Formula  Symmetry  Case  Functional  Result
triclinic Ca<sub>3</sub>P<sub>2</sub>O<sub>8</sub>  P-1  (-111)-oriented surface  DFT-r2SCAN  surface energy 0.72 J/m²
monoclinic ZnFe<sub>2</sub>As<sub>2</sub>O<sub>8</sub>H<sub>2</sub>  C2/m  -  r2SCAN+U  shear modulus 22 GPa; Young's modulus 57 GPa
In3GaN4  P63mc  -  DFT-HSE06  theoretical band gap 1.10 eV
tetragonal CuBiPbO<sub>2</sub>Te  P4/nmm  -  r2SCAN+rVV10  volume 19.4 Å³ per atom
monoclinic ThHfO<sub>4</sub> (thorium hafnium oxide)  C2/c  -  DFT-r2SCAN  electronic permittivity 4.43; lowest optical vibration at Γ 104 cm⁻¹; highest vibration at Γ, with the longitudinal shift 700 cm⁻¹
NiAs-type MgSe  P63/mmc  -  the study of doping limits (r2SCAN, against HSE06's band edges)  p-type doping limit above the valence-band top -0.18 eV; n-type doping limit below the conduction-band bottom 0.43 eV
trigonal TcWTi<sub>8</sub>La<sub>8</sub>Sb<sub>6</sub>O<sub>48</sub>  P312  -  DFT-r2SCAN  energy of formation -2.88 eV per atom
Cs2MgSnSe2S2  P-421m  -  r2SCAN+rVV10  net moment 0.00 μB per atom
tetragonal GaAlSb<sub>2</sub> (gallium aluminum antimonide)  P-4m2  -  r2SCAN+rVV10  bulk modulus 57 GPa
tetragonal SrLi<sub>2</sub>SiO<sub>4</sub>  I-42m  -  DFT-r2SCAN  volume 11.1 Å³ per atom
tetragonal intermetallic PtGa  P4/mmm  -  DFT-r2SCAN  volume 14.8 Å³ per atom
Zn29PtTe24S6  C2  -  HSEsol  volume 26.0 Å³ per atom
Sr4(CN2)N2  Pnma  -  the study of doping limits (r2SCAN+rVV10, against HSE06's band edges)  p-type doping limit above the valence-band top 0.56 eV; n-type doping limit below the conduction-band bottom -0.10 eV; higher doping limit 0.56 eV
orthorhombic Rb<sub>5</sub>Gd<sub>2</sub>Sc<sub>3</sub>O<sub>10</sub> (rubidium gadolinium scandium oxide)  Cmcm  (310)-oriented surface  r2SCAN+rVV10  surface energy 0.92 J/m²
Cu17AlP9  I-4m2  (301) surface  DFT-r2SCAN  surface energy 0.74 J/m²
Sc4EuO6(001)  Cmcm  -  DFT-r2SCAN  surface energy 1.13 J/m²